RPBE predicts that O in an interstitial site at the commensurate CoAl(110)/3C-SiC(111) interface with Si termination on the SiC side (0.90 nm² of interface per solute atom, surface cell ratio 8:11, relative rotation 12.4°, residual SiC strain 3.1% / -3.3%) (remark: not checked against measurements; an idealized interface, with no sites tried inside the SiC; the host has moments that may be an artifact; the interface was relaxed in a higher electronic state) has an E_seg,min (bulk interstitial reference in CoAl, negative = bound) of -3.44 eV.